When Co2FeSi in Fm-3m is calculated with LDA, the volume per atom is 10 Å³/atom.